At the r²SCAN+rVV10 level, a slab model of the tetragonal Hf0.5Zr0.5O2 (001) surface (P42/nmc, free-standing, 6 cation layers) (indices based on a 3.6 × 3.6 × 5.2 Å unit cell, layered Hf/Zr ordering, 2 adsorbed NH3 per face, 26 Å² surface cell) (remark: not checked against measurements; the bare film is only metastable; it may have no barrier to the lower form; only metastable) shows a reaction energy per NH3 taken up by the bare film (negative if exothermic) of -0.914 eV.